{"compound": "solid Zr(C9H16NO2)2(NEt2)2 (C9H16NO2 has SMILES COCCCN=C(C)C=C(C)[O-])", "system": "molecular crystal, space group C2/c, 2 formula units per primitive cell", "method": "r2SCAN-D4//rev-vdW-DF2", "remark": "the same calculation in rev-vdW-DF2 missed its lab check on differences between like compounds", "electronic energy change on sublimation (no vibrational terms) [kJ mol⁻¹]": 141.9, "molar enthalpy of sublimation at T = 298 K, taken as the electronic sublimation energy minus 2RT [kJ mol⁻¹]": 137.0, "D4 dispersion contribution to the static sublimation energy [kJ mol⁻¹]": 100.8}
{"compound": "fluorinated α-Al2O3(0001), with 15.3 bridging F per nm², after replacing 2.2 O per nm² by 2 F each", "system": "reaction O(surface) + 2 HF(g) → 2 F(surface) + H2O(g), 1.37 nm² cell", "method": "RPBE//r2SCAN+rVV10", "remark": "not checked against measurements; a rebuilt layer, which a real surface needn't reach", "avg. reaction energy, zero to current coverage [eV]": -0.63, "mean reaction energy between 1.5 nm⁻² and this coverage [eV]": -1.47}
{"compound": "indium gallium zinc oxide", "space_group": "R3m, No. 160", "system": "Sc on the In site (Sc_{In}), with the pure elements as reservoirs", "method": "HSE06 hybrid DFT", "remark": "a hybrid suits this metal reservoir poorly; not checked against measurements", "defect formation energy with EF halfway between the VBM and CBM [eV]": -5.01, "most stable charge state with the Fermi level at midgap [e]": 0.00, "formation energy at the VBM for charge state 0 [eV]": -5.01}
{"compound": "loss of O⁻ from ReOF₅ on gas-phase electron attachment to leave neutral ReF₅", "method": "PBE0-D3(BJ)//ωB97X-D3(BJ)", "remark": "not checked against measurements", "thermodynamic energy threshold E_thr at 0 K [eV]": 3.45}